{"compound": "RuH₂(PF₃)₃···CH₃OH precursor complex on the gas-phase oxidative-addition pathway to RuH₃(CH₃O)(PF₃)₃", "system": "S = 0", "method": "ωB97X-D3(BJ)", "distance between the O and H atoms whose bond is broken in the reaction [Å]": 0.96, "bond order (Mayer) of the O–H bond broken on going from reactants to products": 0.94, "r(Ru–O) for the bond made in the reaction [Å]": 2.22, "Ru–O Mayer BO (bond made in the reaction)": 0.31, "r(Ru–H) for the bond made in the reaction [Å]": 2.67, "Ru–H Mayer BO (bond made in the reaction)": 0.00}
{"compound": "the gas-phase oxidative addition Cu(acac) + H2O → CuH(acac)(OH)", "system": "acac: acetylacetonate", "method": "ωB97X-D3(BJ)", "remark": "a species has a lower, rearranged form", "O···H separation in the product after cleavage of this bond [Å]": 2.03, "BO_Mayer(O–H) of the broken bond in the product": 0.09, "r(Cu–O) for the bond formed in the product [Å]": 1.77, "product Mayer bond order for the newly created Cu–O bond": 1.03, "r(Cu–H) for the bond formed in the product [Å]": 1.41, "product Mayer bond order for the newly created Cu–H bond": 0.81}
{"compound": "the gas-phase oxidative addition Pt(acac)2 + CH3OH → PtH(CH3O)(acac)2", "system": "acac: acetylacetonate", "method": "ωB97X-D3(BJ)", "O···H separation in the product after cleavage of this bond [Å]": 2.54, "BO_Mayer(O–H) of the broken bond in the product": 0.00, "r(Pt–O) for the bond formed in the product [Å]": 1.95, "product Mayer bond order for the newly created Pt–O bond": 0.81, "r(Pt–H) for the bond formed in the product [Å]": 1.53, "product Mayer bond order for the newly created Pt–H bond": 0.93}
{"compound": "reactant complex of the gas-phase reaction Ir(Me-amd)(CO)₂ + H₂O → IrH(Me-amd)(OH)(CO)₂ (oxidative addition)", "system": "singlet; Me-amd: N,N'-dimethylacetamidinate", "method": "ωB97X-D3(BJ)", "distance between the O and H atoms whose bond is broken in the reaction [Å]": 0.97, "bond order (Mayer) of the O–H bond broken on going from reactants to products": 0.95, "r(Ir–O) for the bond made in the reaction [Å]": 3.39, "Ir–O Mayer BO (bond made in the reaction)": 0.00, "r(Ir–H) for the bond made in the reaction [Å]": 2.49, "Ir–H Mayer BO (bond made in the reaction)": 0.10}
{"compound": "reactant complex of the gas-phase oxidative addition Rh(EtCp)(CO) + CH3OH → RhH(CH3O)(EtCp)(CO)", "system": "S = 0", "method": "ωB97X-D3(BJ)", "distance between the O and H atoms whose bond is broken in the reaction [Å]": 0.96, "bond order (Mayer) of the O–H bond broken on going from reactants to products": 0.95, "r(Rh–O) for the bond made in the reaction [Å]": 2.20, "Rh–O Mayer BO (bond made in the reaction)": 0.26, "r(Rh–H) for the bond made in the reaction [Å]": 2.65, "Rh–H Mayer BO (bond made in the reaction)": 0.00}
{"compound": "the reactant complex of the gas-phase oxidative addition RuCl2(CO)2 + H2O → RuH(OH)Cl2(CO)2", "system": "singlet", "method": "ωB97X-D3(BJ)", "distance between the O and H atoms whose bond is broken in the reaction [Å]": 0.97, "bond order (Mayer) of the O–H bond broken on going from reactants to products": 0.94, "r(Ru–O) for the bond made in the reaction [Å]": 2.15, "Ru–O Mayer BO (bond made in the reaction)": 0.32, "r(Ru–H) for the bond made in the reaction [Å]": 2.66, "Ru–H Mayer BO (bond made in the reaction)": 0.00}